Computed values

## B3C3Y [Cmme, #67]
r2SCAN results
mass per unit volume: 3.53 g/cm3
cohesive energy E_c: 6.81 eV atom⁻¹
total density of states (TDOS) at E_F: 0.015 per eV per atom

## Ag9Mg5 [Cm, #8]
r2SCAN results
mass per unit volume: 7.31 g/cm3
energy relative to the most stable decomposition products: 20 meV per atom
cohesive energy E_c: 2.60 eV atom⁻¹
total density of states (TDOS) at E_F: 0.27 per eV per atom

## C18Si17Ta36Tl [P-6m2, #187]
r2SCAN results
bulk modulus: 232 GPa

## Sr2Ir3O9 [Cmcm], (010) surface
r2SCAN results
remark: on (010), next to O and Sr
r2SCAN dissociative adsorption energy of H2 (adjacent fragments): 0.17 eV

## Ag13In7Ga7IO28 [P3]
HSEsol results
computed energy band gap: 1.59 eV

## Ca3O13Zr5(10-1) surface [P-1, #2]
r2SCAN results
surface energy: 1.21 J m⁻²

## BiC2PbZr3 [P2/m, #10]
r2SCAN results
mass per unit volume: 8.34 g/cm3
cohesive energy E_c: 6.09 eV atom⁻¹
total density of states (TDOS) at E_F: 0.231 per eV per atom

## GaSi5W3 [C2, #5]
r2SCAN results
computed energy band gap: 0.00 eV

## Co2Ni5Ga4Sb4 [R-3m], (01-111) surface
r2SCAN results
remark: on (0 1 −1 11), C next to Co, H to Co and Ni
r2SCAN dissociative adsorption energy of CH4 (adjacent fragments): 0.73 eV

## Pt5SeY3 [P4/nmm, #129]
r2SCAN results
elastic shear modulus: 58 GPa
Young's modulus (Y): 150 GPa

## Li2Sm2Ge3 [Cmcm]
r2SCAN results
remark: 4f moments left out
net magnetization: 0.00 μ_B/atom

## Hf2KN4Ti [R-3m, #166]
r2SCAN results
bulk modulus: 166 GPa

## L12 InZr3
r2SCAN results
bulk modulus: 100 GPa

## NaCuS [P63/mmc]
r2SCAN results
bulk modulus: 52 GPa

## InPaO4 [P2/c], neutral O vacancy
r2SCAN results
total magnetic moment change ΔM upon vacancy formation: 0.00 μ_B

## Ca2O5Sc2 [Cmcm, #63], H in an interstitial position (H_i)
derived from HSE06, and from the study of a defect (r2SCAN, against HSE06's band edges) results
ΔE_f(H⁺) for E_F at the donor level of hydrogen: 1.93 eV